DFT results

PBEsol run on VNi3Se4 [P-43m], Pt substituting for Ni, 1 in 12 finished: DOS near EF (about ±0.4 eV) = 0.844 states/eV per atom
HSE06 run on Hf2 Mo1 Si2 Ta1 [#26] finished: DOS near EF (about ±0.4 eV) = 0.208 states/eV per atom
OFR2 run on Ag1 Ti2 [#139] finished: DOS near EF (about ±0.4 eV) = 0.786 states/eV per atom
r2SCAN+SOC run on Au4 In1 Mg1 Sc2 [#166] finished: DOS near EF (about ±0.4 eV) = 0.438 states/eV per atom
HSE06 run on La2 Sc1 Zn1 [#99], neutral interstitial hydrogen atom (H_i), 32-atom simulation cell finished: DOS near EF (about ±0.4 eV) = 0.906 states/eV per atom
MS-B86bl run on ScMn2Al5 [I4/mmm], neutral Al-on-Sc antisite, 32-atom cell finished: DOS near EF (about ±0.4 eV) = 0.499 states/eV per atom, degree of spin polarisation around EF = -19.94 %, net spin magnetic moment per cell = 22 μ_B, largest on-site spin moment = 2.948 μ_B
PBEsol run on Cu1 Mo4 Nb5 [#123], neutral antisite copper on the molybdenum sublattice (Cu_Mo) (8-fold site), 40-atom simulation cell finished: DOS near EF (about ±0.4 eV) = 0.793 states/eV per atom
PBEsol run on Co1 Pt1 Ru1 Ta1 [#47], zinc replacing cobalt (Zn_Co), 1 out of 8 finished: DOS near EF (about ±0.4 eV) = 0.720 states/eV per atom